First-principles data

1. Co5RuTaTi (#25), neutral titanium monovacancy, 32 atoms per supercell: DFT-PBEsol DOS near EF (about ±0.4 eV) 1.363 states/eV per atom, spin polarization around the Fermi energy -11.95 %, total magnetization of the cell 5.12 μ_B, highest spin moment of any atom 0.634 μ_B
2. SnNi6Hf (#123), tin-site bismuth, 1 in every 4 substituted: DFT-r2SCAN (remark: doubtful: the average over energy may be far from the value at the Fermi level itself, and can even change the other way) DOS near EF (about ±0.4 eV) 0.472 states/eV per atom
3. Cu2LaSrAs2 (#164), neutral strontium antisite on the lanthanum site, 24 atoms per supercell: optPBE-vdW DOS near EF (about ±0.4 eV) 0.355 states/eV per atom
4. Ti2Hf5C3N4 (#160), hafnium-site zirconium (site 5 of 5), 20% Zr substitution: v2-sregTM DOS near EF (about ±0.4 eV) 0.276 states/eV per atom
5. epsilon-titanium monoxide, titanium-site ruthenium (6-fold site), 1 in every 18 substituted: DFT-r2SCAN DOS near EF (about ±0.4 eV) 0.225 states/eV per atom
6. Mg15AlPt8 (Imm2): DFT-r2SCAN DOS near EF (about ±0.4 eV) 0.306 states/eV per atom
7. Cu2AsO4 (#141), neutral copper monovacancy, 28 atoms per supercell: DFT-PBEsol DOS near EF (about ±0.4 eV) 0.278 states/eV per atom, spin polarization around the Fermi energy -46.32 %, total magnetization of the cell 4.952 μ_B, highest spin moment of any atom 0.491 μ_B
8. NiIr2Sc3 (#164), iridium-site ruthenium (site 2 of 3), 1 in every 12 substituted: DFT-PBEsol DOS near EF (about ±0.4 eV) 0.469 states/eV per atom
9. scandium monosulfide (ScS) (#194), scandium-site indium, 1 in every 16 substituted: DFT-PBEsol DOS near EF (about ±0.4 eV) 0.414 states/eV per atom
10. GaAl3N2As2 (P3m1), Te substituting for As (next to 4 Al), 1 in 8: MS2 DOS near EF (about ±0.4 eV) 0.074 states/eV per atom
11. Ti2NbRu6Al3 (P-3m1): DFT-HSE06 DOS near EF (about ±0.4 eV) 0.546 states/eV per atom
12. B2 CuPd, copper-site iridium, 1 in every 16 substituted: SG4 DOS near EF (about ±0.4 eV) 0.930 states/eV per atom
13. RuSc2Mg3 (#123): DFT-HSE06 DOS near EF (about ±0.4 eV) 0.342 states/eV per atom
14. gold (Au) (#229), zinc on a lattice site, 1 in every 54 substituted: DFT-PBEsol (remark: doubtful) DOS near EF (about ±0.4 eV) 0.291 states/eV per atom
15. GaRu (#123), gallium-site indium, doped with 6.25% indium and biaxially strained by -1.5% in the (001) plane: MGGAC DOS near EF (about ±0.4 eV) 0.758 states/eV per atom
16. L21 AlCo2Nb, cobalt-site magnesium, 12.5% Mg substitution: DFT-r2SCAN DOS near EF (about ±0.4 eV) 0.214 states/eV per atom, spin polarization around the Fermi energy 67.18 %, total magnetization of the cell 6.994 μ_B, highest spin moment of any atom 1.366 μ_B